Relaxed structures from a DFT study of interstitial B at the coincidence interface of Si-terminated NiSi2(111) with O-terminated α-quartz SiO2(0001)

They can include metastable forms and reference structures, such as a clean host or a free molecule. Learned potentials proposed many of the starting structures, and made any amorphous part.

A slab (BNi37O48Si94), relaxed in r2SCAN with the first 33 atoms held:
180
Lattice="9.52 3.2978 0 -7.616 6.5957 0 0 0 39.83" pbc="T T F"
Si -4.753 6.442 14.971
Si -0.022 7.899 14.964
Si -1.244 3.285 15.147
Si 3.394 4.51 15.31
O 3.27 1.289 15.575
O 0.032 6.485 15.743
O -1.68 4.636 15.944
O 0.027 9.118 16.041
O -0.311 2.35 16.1
O 2.839 5.8 16.13
O -5.038 5.407 16.185
O 3.867 3.497 16.533
Si -0.934 5.776 16.896
Si 3.783 1.877 17.036
Si 0.15 2.378 17.685
Si 2.154 5.787 17.652
Si 0.15 8.963 17.681
Si -5.512 5.615 17.757
Si 5.957 5.669 17.897
Ni -1.815 7.686 18.267
Ni 2.075 1.288 18.502
Ni 4.016 4.518 18.508
Ni 0.282 4.607 18.478
Ni 7.779 4.514 18.612
Ni 2.062 7.893 18.561
Ni -3.65 4.499 18.675
Si 0.188 0.184 19.118
Si 5.871 3.309 19.104
Si 3.953 6.721 19.136
Si 2.116 3.443 19.202
Si -1.652 3.479 19.181
Si -3.659 6.703 19.183
Si 0.157 6.785 19.164
O 6.499 5.016 6.495
O -1.661 6.465 6.517
O 2.999 8.064 6.518
O 1.875 3.204 6.59
O 7.264 3.975 7.465
O 2.549 2.157 7.619
O 3.383 6.955 7.625
O -1.054 5.497 7.656
Si 6.277 5.104 8.093
Si -2.125 6.656 8.055
Si 2.552 8.287 8.057
Si 1.556 3.32 8.172
O -3.597 6.277 8.53
O 1.026 8.227 8.502
O 0.136 2.89 8.767
O 4.908 4.626 8.761
O -2.55 2.989 8.954
O -6.211 6.035 9.012
O -1.572 7.863 8.97
O 2.229 4.482 9.073
Si -0.126 8.193 9.625
Si -1.132 3.171 9.727
Si -4.752 6.304 9.652
Si 3.671 4.712 9.788
O -0.967 4.659 10.33
O 2.783 1.156 10.359
O 7.361 3.015 10.396
O 3.714 6.163 10.492
O -4.419 5.134 10.729
O 0.253 7.015 10.671
O -1.153 2.107 10.946
O 3.823 3.551 10.909
Si -0.331 5.698 11.397
Si 3.156 2.21 11.522
Si 4.387 7.213 11.521
Si 7.904 3.994 11.57
O 0.894 5.055 12.245
O 1.781 2.586 12.3
O 9.206 3.342 12.252
O -1.571 6.128 12.329
O 3.189 7.813 12.399
O 4.253 1.548 12.49
O 5.467 6.489 12.48
O 6.722 4.209 12.667
Si 1.129 3.763 13.205
Si 2.362 8.913 13.214
Si -2.46 7.067 13.274
Si 5.927 5.338 13.521
O -0.34 3.455 13.808
O 1.261 8.06 14.027
O -3.474 6.053 14.053
O -6.125 6.486 14.111
O -1.446 7.939 14.193
O 4.629 4.769 14.31
O 2.152 3.995 14.431
O -2.619 2.6 14.679
Si -1.743 7.79 20.622
Si 0.228 4.542 20.741
Si 4.005 4.477 20.739
Si 2.101 1.25 20.752
Si 7.814 4.535 20.818
Si 2.098 7.835 20.787
Si -3.567 4.551 20.855
Ni 5.91 3.39 21.536
Ni 4.023 6.694 21.527
Ni 0.198 0.143 21.582
Ni -1.666 3.433 21.605
Ni 2.108 3.442 21.615
Ni -3.623 6.74 21.587
Ni 0.18 6.747 21.562
Si 0.218 2.328 22.322
Si 4.005 2.324 22.3
Si -5.522 5.614 22.291
Si -1.7 5.647 22.3
Si 2.094 5.646 22.292
Si 5.929 5.611 22.29
Si 0.198 8.93 22.299
Si 0.186 0.135 23.893
Si -1.682 3.437 23.902
Si 2.117 3.435 23.904
Si 5.899 3.43 23.857
Si -3.612 6.709 23.877
Si 0.207 6.746 23.87
Si 4.016 6.718 23.86
Ni 4.011 2.3 24.622
Ni -5.526 5.601 24.631
Ni -1.688 5.642 24.626
Ni 5.919 5.638 24.637
Ni 2.114 5.659 24.641
Ni 0.178 8.943 24.64
Ni 0.217 2.332 24.654
Si 2.106 1.19 25.406
Si -3.601 4.546 25.407
Si 0.229 4.548 25.397
Si 4.013 4.517 25.36
Si 7.808 4.552 25.42
Si -1.704 7.825 25.423
Si 2.085 7.842 25.438
Si 3.995 2.247 26.946
Si 0.21 2.338 26.976
Si -1.635 5.657 26.953
Si 0.154 8.971 26.983
Si -5.523 5.481 27.055
Si 2.238 5.716 27.064
Si 5.817 5.712 27.067
Ni 4.025 4.369 27.601
Ni 2.084 1.17 27.687
Ni -3.481 4.641 27.678
Ni 0.266 4.555 27.672
Ni 7.819 4.58 27.707
Ni -1.713 7.82 27.744
Ni 1.968 7.909 27.737
Si 2.104 3.415 28.432
Si 5.937 3.444 28.467
Si -1.662 3.468 28.463
Si 0.184 6.704 28.521
Ni 4.026 6.699 28.488
Si 0.197 0.151 28.555
Si -3.628 6.759 28.567
Si 4.004 4.593 29.888
Si 2.064 1.296 30.005
Si -3.779 4.486 29.975
Si 0.168 4.513 30.061
Si 7.935 4.489 30.094
Si 2.22 7.698 30.056
Si -1.744 7.844 30.113
Ni -1.767 3.428 30.705
Ni 2.106 3.462 30.67
Ni 5.966 3.465 30.704
Ni -7.299 6.572 30.83
Ni 0.138 6.712 30.776
Ni -3.683 6.794 30.891
Ni 3.95 6.57 31.013
Si -1.758 5.647 31.514
Si 5.967 5.624 31.466
Si 0.256 8.851 31.513
Si 4.039 2.509 31.558
Si 1.926 5.607 31.594
B -5.489 7.079 31.944
Si -5.293 5.188 32.02
Si 1.295 2.169 32.495
Si -1.021 2.109 32.565
Ni 4.803 4.325 32.854
Si -2.273 3.998 33.087
Si 2.567 3.973 33.145
Si 6.928 3.643 33.157
Si 4.896 6.648 33.458

A slab (BNi37O48Si94), relaxed in r2SCAN with the first 33 atoms held:
180
Lattice="9.52 3.2978 0 -7.616 6.5957 0 0 0 39.83" pbc="T T F"
Si -4.753 6.442 14.971
Si -0.022 7.899 14.964
Si -1.244 3.285 15.147
Si 3.394 4.51 15.31
O 3.27 1.289 15.575
O 0.032 6.485 15.743
O -1.68 4.636 15.944
O 0.027 9.118 16.041
O -0.311 2.35 16.1
O 2.839 5.8 16.13
O -5.038 5.407 16.185
O 3.867 3.497 16.533
Si -0.934 5.776 16.896
Si 3.783 1.877 17.036
Si 0.15 2.378 17.685
Si 2.154 5.787 17.652
Si 0.15 8.963 17.681
Si -5.512 5.615 17.757
Si 5.957 5.669 17.897
Ni -1.815 7.686 18.267
Ni 2.075 1.288 18.502
Ni 4.016 4.518 18.508
Ni 0.282 4.607 18.478
Ni 7.779 4.514 18.612
Ni 2.062 7.893 18.561
Ni -3.65 4.499 18.675
Si 0.188 0.184 19.118
Si 5.871 3.309 19.104
Si 3.953 6.721 19.136
Si 2.116 3.443 19.202
Si -1.652 3.479 19.181
Si -3.659 6.703 19.183
Si 0.157 6.785 19.164
O 6.503 5.007 6.5
O -1.661 6.461 6.52
O 2.999 8.062 6.521
O 1.874 3.203 6.593
O 7.267 3.968 7.474
O 2.549 2.155 7.62
O 3.384 6.953 7.629
O -1.054 5.494 7.66
Si 6.28 5.1 8.098
Si -2.125 6.653 8.058
Si 2.553 8.284 8.06
Si 1.557 3.318 8.175
O -3.598 6.274 8.533
O 1.026 8.223 8.506
O 0.138 2.887 8.771
O 4.909 4.624 8.765
O -2.548 2.986 8.957
O -6.212 6.033 9.015
O -1.572 7.86 8.973
O 2.23 4.479 9.076
Si -0.126 8.191 9.628
Si -1.131 3.168 9.731
Si -4.752 6.303 9.654
Si 3.671 4.711 9.791
O -0.966 4.658 10.332
O 2.783 1.157 10.359
O 7.36 3.014 10.398
O 3.714 6.164 10.493
O -4.42 5.135 10.733
O 0.252 7.014 10.676
O -1.153 2.106 10.95
O 3.823 3.552 10.914
Si -0.33 5.696 11.4
Si 3.157 2.209 11.524
Si 4.389 7.211 11.523
Si 7.906 3.991 11.572
O 9.209 3.337 12.248
O 0.897 5.054 12.246
O 1.782 2.583 12.303
O -1.569 6.124 12.334
O 3.193 7.807 12.407
O 4.254 1.545 12.489
O 5.471 6.484 12.478
O 6.726 4.205 12.671
Si 1.13 3.761 13.207
Si 2.364 8.91 13.216
Si -2.459 7.065 13.275
Si 5.929 5.335 13.522
O -0.34 3.454 13.808
O 1.261 8.06 14.027
O -3.474 6.052 14.055
O -6.125 6.486 14.112
O -1.446 7.939 14.193
O 4.629 4.768 14.309
O 2.152 3.993 14.433
O -2.619 2.599 14.68
Si -1.746 7.789 20.621
Si 0.228 4.538 20.739
Si 4.003 4.475 20.738
Si 2.102 1.244 20.754
Si 7.814 4.532 20.818
Si 2.093 7.833 20.787
Si -3.568 4.551 20.856
Ni 5.905 3.389 21.534
Ni 4.017 6.693 21.523
Ni 0.198 0.141 21.591
Ni -1.665 3.431 21.601
Ni 2.108 3.434 21.616
Ni -3.622 6.739 21.601
Ni 0.172 6.742 21.558
Si 0.217 2.327 22.328
Si 4.004 2.323 22.311
Si -5.522 5.61 22.297
Si -1.701 5.64 22.313
Si 2.087 5.642 22.282
Si 5.926 5.612 22.284
Si 0.193 8.925 22.294
Si 0.194 0.131 23.903
Si -1.68 3.434 23.897
Si 2.115 3.428 23.904
Si 5.896 3.425 23.854
Si -3.611 6.705 23.892
Si 0.198 6.739 23.864
Si 4.011 6.714 23.852
Ni 4.01 2.301 24.643
Ni -5.519 5.588 24.644
Ni -1.69 5.627 24.644
Ni 5.918 5.638 24.622
Ni 2.101 5.653 24.624
Ni 0.176 8.935 24.63
Ni 0.216 2.333 24.669
Si 4.005 4.532 25.339
Si 2.102 1.179 25.418
Si -3.601 4.531 25.43
Si 0.232 4.547 25.423
Si 7.801 4.545 25.406
Si -1.702 7.813 25.422
Si 2.082 7.832 25.433
Si 3.993 2.25 26.962
Si 0.211 2.328 26.989
Si -1.634 5.635 26.973
Si 5.821 5.704 27.043
Si 0.155 8.955 26.966
Si -5.519 5.48 27.074
Si 2.206 5.711 27.052
Ni 4.009 4.412 27.57
Ni 2.073 1.151 27.702
Ni 0.275 4.544 27.72
Ni -3.486 4.609 27.718
Ni 7.803 4.564 27.687
Ni -1.699 7.798 27.736
Ni 1.971 7.898 27.72
Si 2.135 3.378 28.447
Si 5.899 3.425 28.414
Si -1.648 3.45 28.467
Si 0.173 0.131 28.552
Si 0.187 6.72 28.579
Ni 3.995 6.721 28.606
Si -3.616 6.752 28.553
Si 3.954 4.74 29.827
Si -3.699 4.531 30.035
Si 7.84 4.48 30.013
Si 2.084 1.235 30.066
Si 0.26 4.539 30.096
Si 2.205 7.748 30.06
Si -1.713 7.801 30.132
Ni 5.884 3.463 30.625
Ni -1.617 3.404 30.723
Ni 2.178 3.435 30.671
Ni 0.172 0.126 30.854
Ni 0.216 6.717 30.867
Ni -3.659 6.751 30.863
Ni 3.994 6.79 31.195
Si 5.969 5.651 31.284
Si -1.747 5.603 31.609
Si -5.552 5.696 31.599
Si 0.116 8.937 31.606
Si 0.258 2.318 31.714
Si 2.005 5.535 31.791
Si 3.881 2.138 32.144
Ni 4.11 4.454 32.068
Si -1.982 3.006 33.074
Si 5.897 3.084 33.072
Si 1.99 3.406 33.105
B 5.847 5.07 33.34
Si 5.054 6.954 33.312
Si -2.572 5.149 33.826

A slab (BNi37O48Si94), relaxed in r2SCAN with the first 33 atoms held:
180
Lattice="9.52 3.2978 0 -7.616 6.5957 0 0 0 39.83" pbc="T T F"
Si -4.753 6.442 14.971
Si -0.022 7.899 14.964
Si -1.244 3.285 15.147
Si 3.394 4.51 15.31
O 3.27 1.289 15.575
O 0.032 6.485 15.743
O -1.68 4.636 15.944
O 0.027 9.118 16.041
O -0.311 2.35 16.1
O 2.839 5.8 16.13
O -5.038 5.407 16.185
O 3.867 3.497 16.533
Si -0.934 5.776 16.896
Si 3.783 1.877 17.036
Si 0.15 2.378 17.685
Si 2.154 5.787 17.652
Si 0.15 8.963 17.681
Si -5.512 5.615 17.757
Si 5.957 5.669 17.897
Ni -1.815 7.686 18.267
Ni 2.075 1.288 18.502
Ni 4.016 4.518 18.508
Ni 0.282 4.607 18.478
Ni 7.779 4.514 18.612
Ni 2.062 7.893 18.561
Ni -3.65 4.499 18.675
Si 0.188 0.184 19.118
Si 5.871 3.309 19.104
Si 3.953 6.721 19.136
Si 2.116 3.443 19.202
Si -1.652 3.479 19.181
Si -3.659 6.703 19.183
Si 0.157 6.785 19.164
O 6.504 5.01 6.5
O -1.655 6.463 6.52
O 3.003 8.058 6.523
O 1.876 3.207 6.593
O 7.27 3.972 7.472
O 2.551 2.158 7.618
O 3.387 6.952 7.633
O -1.05 5.495 7.66
Si 6.282 5.102 8.099
Si -2.122 6.655 8.058
Si 2.556 8.284 8.062
Si 1.559 3.32 8.175
O -3.595 6.275 8.531
O 1.029 8.223 8.508
O 0.14 2.887 8.773
O 4.914 4.623 8.768
O -2.545 2.989 8.957
O -6.209 6.035 9.014
O -1.569 7.861 8.975
O 2.233 4.479 9.079
Si -0.124 8.194 9.629
Si -1.128 3.172 9.731
Si -4.749 6.306 9.653
Si 3.675 4.712 9.793
O -0.961 4.662 10.33
O 2.787 1.162 10.356
O 7.364 3.02 10.394
O 3.719 6.166 10.492
O -4.416 5.139 10.733
O 0.253 7.02 10.681
O 3.826 3.554 10.918
O -1.152 2.111 10.952
Si -0.328 5.699 11.402
Si 3.158 2.211 11.524
Si 4.391 7.215 11.523
Si 7.905 3.995 11.572
O 0.898 5.056 12.248
O 1.781 2.584 12.301
O 9.206 3.341 12.252
O -1.568 6.123 12.335
O 3.191 7.813 12.401
O 4.253 1.544 12.491
O 5.47 6.491 12.482
O 6.721 4.208 12.667
Si 1.13 3.762 13.207
Si 2.362 8.912 13.216
Si -2.459 7.065 13.276
Si 5.928 5.338 13.521
O -0.34 3.455 13.807
O 1.261 8.058 14.027
O -3.474 6.051 14.056
O -6.126 6.487 14.112
O -1.446 7.94 14.193
O 4.628 4.769 14.308
O 2.151 3.991 14.434
O -2.619 2.598 14.68
Si -1.745 7.788 20.623
Si 0.229 4.542 20.741
Si 4.004 4.474 20.739
Si 2.106 1.25 20.752
Si 7.814 4.535 20.816
Si 2.095 7.835 20.787
Si -3.569 4.555 20.856
Ni 5.909 3.386 21.534
Ni 4.019 6.692 21.526
Ni 0.202 0.148 21.58
Ni -1.668 3.434 21.599
Ni 2.11 3.439 21.621
Ni -3.62 6.742 21.607
Ni 0.176 6.744 21.567
Si 0.214 2.332 22.324
Si 4.005 2.327 22.314
Si -5.524 5.612 22.289
Si -1.7 5.641 22.311
Si 2.09 5.644 22.295
Si 5.928 5.608 22.279
Si 0.202 8.931 22.293
Si 0.196 0.141 23.891
Si -1.69 3.436 23.894
Si 2.111 3.436 23.911
Si 5.902 3.42 23.856
Si -3.615 6.713 23.897
Si 0.198 6.743 23.874
Si 4.007 6.714 23.855
Ni -5.529 5.593 24.633
Ni -1.694 5.628 24.644
Ni 5.916 5.623 24.619
Ni 2.099 5.658 24.644
Ni 0.198 8.945 24.627
Ni 0.204 2.34 24.661
Ni 4.011 2.312 24.65
Si 2.094 1.189 25.395
Si -3.611 4.524 25.394
Si 0.225 4.547 25.431
Si 4.003 4.536 25.365
Si 7.803 4.546 25.423
Si -1.687 7.827 25.401
Si 2.087 7.836 25.458
Si 0.194 2.334 26.988
Si 3.993 2.272 26.971
Si -1.651 5.636 26.976
Si 5.827 5.683 27.041
Si 0.182 8.966 26.972
Si -5.536 5.495 27.065
Si 2.192 5.71 27.072
Ni 4.003 4.431 27.61
Ni 2.054 1.165 27.66
Ni 0.252 4.539 27.724
Ni -3.524 4.585 27.66
Ni 7.803 4.563 27.715
Ni -1.671 7.822 27.684
Ni 1.986 7.896 27.762
Si -3.607 6.745 28.439
Si 2.128 3.383 28.464
Si 5.898 3.43 28.465
Si -1.692 3.454 28.487
Si 0.167 0.145 28.581
Si 0.191 6.716 28.599
Ni 3.987 6.726 28.71
Si 3.991 4.754 29.893
Si 2.072 1.217 30.004
Si -3.755 4.443 30.007
Si 0.227 4.503 30.088
Si 7.817 4.517 30.08
Si 2.241 7.716 30.14
Si -1.652 7.825 30.063
Ni -1.739 3.444 30.731
Ni 2.116 3.384 30.695
Ni 5.908 3.458 30.683
Ni -3.604 6.767 30.659
Ni 0.184 0.135 30.877
Ni 0.217 6.665 30.902
Ni 4.091 6.782 31.334
Si -1.795 5.624 31.639
Si -5.483 5.78 31.635
Si 0.147 8.912 31.635
Si 0.207 2.336 31.76
Si 2.049 5.516 31.828
Si 5.973 5.544 31.942
Ni 4.026 4.285 32.06
Si 3.979 2.005 32.398
B -3.63 6.433 32.629
Si 6.018 3.249 33.093
Si -1.746 3.345 33.053
Si 2.015 3.369 33.13
Si -4.706 4.459 33.461
Si -2.565 5.439 34.066

A slab (Ni37O48Si94), relaxed in r2SCAN with the first 33 atoms held:
179
Lattice="9.52 3.2978 0 -7.616 6.5957 0 0 0 39.83" pbc="T T F"
Si -4.753 6.442 14.971
Si -0.022 7.899 14.964
Si -1.244 3.285 15.147
Si 3.394 4.51 15.31
O 3.27 1.289 15.575
O 0.032 6.485 15.743
O -1.68 4.636 15.944
O 0.027 9.118 16.041
O -0.311 2.35 16.1
O 2.839 5.8 16.13
O -5.038 5.407 16.185
O 3.867 3.497 16.533
Si -0.934 5.776 16.896
Si 3.783 1.877 17.036
Si 0.15 2.378 17.685
Si 2.154 5.787 17.652
Si 0.15 8.963 17.681
Si -5.512 5.615 17.757
Si 5.957 5.669 17.897
Ni -1.815 7.686 18.267
Ni 2.075 1.288 18.502
Ni 4.016 4.518 18.508
Ni 0.282 4.607 18.478
Ni 7.779 4.514 18.612
Ni 2.062 7.893 18.561
Ni -3.65 4.499 18.675
Si 0.188 0.184 19.118
Si 5.871 3.309 19.104
Si 3.953 6.721 19.136
Si 2.116 3.443 19.202
Si -1.652 3.479 19.181
Si -3.659 6.703 19.183
Si 0.157 6.785 19.164
O 6.503 5.006 6.499
O -1.654 6.468 6.519
O 3.002 8.055 6.521
O 1.878 3.207 6.592
O 7.269 3.971 7.474
O 2.552 2.16 7.62
O 3.389 6.951 7.631
O -1.049 5.498 7.657
Si 6.281 5.103 8.097
Si -2.12 6.657 8.057
Si 2.557 8.282 8.06
Si 1.559 3.323 8.174
O -3.593 6.278 8.53
O 1.031 8.221 8.508
O 0.139 2.892 8.768
O 4.912 4.625 8.765
O -2.547 2.991 8.953
O -6.207 6.034 9.01
O -1.568 7.862 8.975
O 2.232 4.483 9.076
Si -0.122 8.193 9.63
Si -1.13 3.174 9.727
Si -4.748 6.305 9.651
Si 3.674 4.712 9.792
O -0.965 4.663 10.329
O 2.784 1.158 10.358
O 7.367 3.017 10.398
O 3.718 6.164 10.495
O -4.415 5.136 10.728
O 0.255 7.018 10.679
O -1.153 2.112 10.946
O 3.823 3.552 10.914
Si -0.329 5.698 11.4
Si 3.158 2.209 11.523
Si 4.387 7.219 11.522
Si 7.902 4 11.572
O 0.897 5.052 12.245
O 1.783 2.582 12.303
O 9.2 3.354 12.264
O -1.567 6.124 12.335
O 3.183 7.824 12.388
O 4.256 1.545 12.488
O 5.461 6.5 12.491
O 6.714 4.217 12.661
Si 1.13 3.761 13.206
Si 2.359 8.917 13.215
Si -2.459 7.066 13.275
Si 5.924 5.343 13.522
O -0.34 3.454 13.808
O 1.261 8.059 14.027
O -3.474 6.053 14.054
O -6.125 6.485 14.112
O -1.446 7.94 14.194
O 4.628 4.77 14.31
O 2.152 3.993 14.433
O -2.619 2.599 14.681
Si -1.746 7.786 20.622
Si 0.229 4.54 20.741
Si 4.002 4.472 20.739
Si 2.102 1.244 20.753
Si 7.815 4.529 20.817
Si 2.095 7.833 20.787
Si -3.571 4.546 20.857
Ni 5.906 3.384 21.53
Ni 4.015 6.686 21.527
Ni 0.201 0.142 21.587
Ni -1.665 3.428 21.597
Ni 2.107 3.433 21.618
Ni -3.622 6.735 21.598
Ni 0.175 6.744 21.562
Si 0.214 2.325 22.33
Si 4.004 2.32 22.304
Si -5.523 5.607 22.293
Si -1.701 5.637 22.305
Si 2.085 5.639 22.289
Si 5.929 5.606 22.276
Si 0.198 8.929 22.295
Si 5.897 3.421 23.849
Si 0.195 0.133 23.9
Si -1.682 3.433 23.895
Si 2.107 3.426 23.908
Si -3.616 6.702 23.889
Si 0.195 6.745 23.87
Si 4.003 6.707 23.857
Ni 4.008 2.297 24.633
Ni -5.523 5.582 24.637
Ni -1.692 5.628 24.629
Ni 2.088 5.648 24.637
Ni 5.921 5.63 24.61
Ni 0.182 8.949 24.632
Ni 0.207 2.331 24.672
Si 4.006 4.528 25.323
Si 2.098 1.176 25.406
Si -3.599 4.525 25.413
Si 0.217 4.54 25.439
Si 7.798 4.551 25.437
Si -1.694 7.817 25.408
Si 2.079 7.832 25.435
Si 3.997 2.246 26.956
Si 0.197 2.323 27.002
Si -1.646 5.63 26.963
Si 5.831 5.69 27.033
Si 0.163 8.973 26.973
Si -5.526 5.472 27.071
Si 2.194 5.699 27.065
Ni 4.016 4.41 27.546
Ni 2.07 1.144 27.679
Ni 0.234 4.529 27.741
Ni -3.492 4.588 27.683
Ni 7.803 4.572 27.738
Ni -1.684 7.805 27.702
Ni 1.968 7.896 27.721
Si 2.144 3.379 28.402
Si 5.889 3.431 28.445
Si -3.604 6.734 28.509
Si 0.173 0.135 28.563
Si -1.695 3.443 28.571
Si 0.19 6.715 28.58
Ni 3.989 6.717 28.599
Si 3.991 4.749 29.825
Si 2.085 1.22 30.042
Si -3.735 4.451 30.003
Si 0.216 4.505 30.104
Si 7.807 4.5 30.107
Si 2.217 7.727 30.063
Si -1.679 7.835 30.073
Ni 2.159 3.433 30.598
Ni 5.859 3.465 30.656
Ni 0.199 0.098 30.847
Ni -3.614 6.779 30.777
Ni -1.709 3.383 30.889
Ni 0.208 6.697 30.876
Ni 4.015 6.732 31.166
Si -1.745 5.615 31.548
Si 0.319 2.317 31.61
Si -5.48 5.665 31.63
Si 0.129 8.937 31.625
Si 2.009 5.508 31.76
Si 5.984 5.598 31.913
Ni 4.012 4.372 32.025
Si 4.008 2.119 32.231
Si 2.001 3.355 33.047
Si 6.021 3.342 33.074
Si -3.543 6.259 33.164
Si -2.247 3.954 33.341
Si 4.695 7.324 33.418

A slab (BNi37O48Si94), relaxed in r2SCAN with the first 33 atoms held:
180
Lattice="9.52 3.2978 0 -7.616 6.5957 0 0 0 39.83" pbc="T T F"
Si -4.753 6.442 14.971
Si -0.022 7.899 14.964
Si -1.244 3.285 15.147
Si 3.394 4.51 15.31
O 3.27 1.289 15.575
O 0.032 6.485 15.743
O -1.68 4.636 15.944
O 0.027 9.118 16.041
O -0.311 2.35 16.1
O 2.839 5.8 16.13
O -5.038 5.407 16.185
O 3.867 3.497 16.533
Si -0.934 5.776 16.896
Si 3.783 1.877 17.036
Si 0.15 2.378 17.685
Si 2.154 5.787 17.652
Si 0.15 8.963 17.681
Si -5.512 5.615 17.757
Si 5.957 5.669 17.897
Ni -1.815 7.686 18.267
Ni 2.075 1.288 18.502
Ni 4.016 4.518 18.508
Ni 0.282 4.607 18.478
Ni 7.779 4.514 18.612
Ni 2.062 7.893 18.561
Ni -3.65 4.499 18.675
Si 0.188 0.184 19.118
Si 5.871 3.309 19.104
Si 3.953 6.721 19.136
Si 2.116 3.443 19.202
Si -1.652 3.479 19.181
Si -3.659 6.703 19.183
Si 0.157 6.785 19.164
O 6.502 5.012 6.495
O -1.653 6.475 6.518
O 3 8.054 6.519
O 1.883 3.207 6.592
O 7.27 3.977 7.47
O 2.554 2.16 7.623
O 3.384 6.95 7.631
O -1.048 5.505 7.656
Si 6.282 5.108 8.094
Si -2.119 6.664 8.056
Si 2.556 8.285 8.057
Si 1.561 3.325 8.173
O -3.591 6.286 8.529
O 1.03 8.23 8.506
O 0.14 2.897 8.766
O 4.915 4.63 8.765
O -2.546 2.997 8.948
O -6.205 6.036 9.006
O -1.567 7.869 8.974
O 2.234 4.486 9.075
Si -4.747 6.306 9.649
Si -0.121 8.198 9.629
Si -1.129 3.179 9.723
Si 3.676 4.712 9.791
O -0.964 4.667 10.327
O 2.779 1.153 10.365
O 7.368 3.02 10.399
O 3.719 6.159 10.502
O -4.412 5.132 10.72
O 0.256 7.021 10.677
O -1.154 2.117 10.942
O 3.826 3.546 10.908
Si -0.33 5.703 11.399
Si 3.156 2.21 11.523
Si 4.383 7.224 11.52
Si 7.897 4.008 11.571
O 0.894 5.059 12.248
O 1.781 2.59 12.299
O 9.189 3.369 12.279
O -1.571 6.131 12.329
O 3.171 7.84 12.369
O 4.25 1.549 12.495
O 5.45 6.516 12.504
O 6.701 4.229 12.65
Si 1.129 3.765 13.206
Si 2.354 8.923 13.215
Si -2.46 7.068 13.275
Si 5.919 5.35 13.523
O -0.34 3.456 13.808
O 1.264 8.058 14.029
O -3.473 6.053 14.056
O -6.124 6.485 14.111
O -1.445 7.941 14.192
O 4.628 4.77 14.312
O 2.151 3.994 14.433
O -2.619 2.598 14.68
Si -1.745 7.787 20.621
Si 0.226 4.54 20.741
Si 4 4.476 20.737
Si 2.105 1.244 20.753
Si 7.817 4.535 20.819
Si 2.095 7.835 20.788
Si -3.57 4.549 20.857
Ni 5.906 3.389 21.519
Ni 4.013 6.692 21.528
Ni 0.202 0.144 21.589
Ni -1.667 3.432 21.605
Ni 2.105 3.433 21.613
Ni -3.617 6.736 21.601
Ni 0.176 6.743 21.561
Si 0.214 2.328 22.331
Si 4.005 2.325 22.3
Si -5.52 5.611 22.294
Si -1.697 5.64 22.315
Si 2.085 5.637 22.288
Si 5.924 5.608 22.279
Si 0.193 8.931 22.287
Si 5.895 3.425 23.839
Si 0.195 0.137 23.9
Si -1.69 3.438 23.901
Si 2.11 3.419 23.903
Si -3.607 6.704 23.891
Si 0.204 6.743 23.868
Si 3.999 6.71 23.857
Ni 4.015 2.304 24.628
Ni -5.518 5.592 24.644
Ni 2.095 5.633 24.636
Ni 5.904 5.628 24.614
Ni 0.178 8.951 24.62
Ni 0.201 2.334 24.674
Ni -1.678 5.636 24.651
Si 2.105 1.191 25.394
Si -3.593 4.525 25.407
Si 4.003 4.521 25.364
Si 7.787 4.553 25.42
Si -1.697 7.827 25.42
Si 2.078 7.826 25.396
Si 0.229 4.538 25.459
Si 3.995 2.253 26.947
Si 0.196 2.327 26.994
Si -1.627 5.644 26.979
Si 5.805 5.692 27.027
Si 0.156 8.976 26.951
Si -5.52 5.462 27.063
Si 2.196 5.68 27.054
Ni 4.003 4.385 27.617
Ni 2.084 1.162 27.67
Ni -3.465 4.583 27.682
Ni 7.781 4.579 27.716
Ni -1.688 7.835 27.742
Ni 1.956 7.869 27.661
Ni 0.248 4.519 27.782
Si 0.166 0.114 28.465
Si 2.127 3.386 28.482
Si 5.907 3.453 28.487
Si -3.605 6.724 28.472
Si -1.679 3.442 28.566
Si 0.198 6.718 28.564
Ni 3.987 6.724 28.561
Si 3.98 4.755 29.871
Si 2.07 1.227 29.977
Si -3.715 4.499 29.992
Si 7.834 4.496 30.049
Si 2.215 7.77 29.985
Si -1.672 7.881 30.077
Si 0.169 4.54 30.154
Ni 0.227 0.081 30.736
Ni 5.843 3.507 30.75
Ni -3.619 6.743 30.748
Ni 2.104 3.474 30.75
Ni -1.719 3.384 30.889
Ni 0.181 6.763 30.865
Ni 4.027 6.786 31.074
Si 4.021 2.326 31.44
Si -1.738 5.659 31.54
Si 2.049 5.683 31.58
Si 0.196 8.99 31.636
Si 0.333 2.199 31.699
Si 5.938 5.648 31.69
Si -5.548 5.717 31.866
Ni 3.951 4.49 32.252
B -4.644 7.445 32.381
Si -1.526 2.211 33.175
Si 2.35 2.679 33.189
Si 6.38 3.63 33.215
Si -2.62 4.214 33.182
Si 4.483 7.021 33.386
